Calculated properties

compound & method & remark & common logarithm of the compensating charge per cubic centimetre \\
\hline
germanium containing 10^20.06 gallium atoms per cm³ and grown at 900 °C & VASP (PBEsol) & an upper limit & 12 \\